formula & space group & case & method & calculated electronic band gap [eV] \\
\hline
BaCuO$_2$ & Pnma, #62 & - & HSE06 & 3.08 \\
In$_6$As$_{10}$O$_{23}$ & Cm, #8 & start: HSE06 & GW (G0W0 from HSE06) & 3.20 \\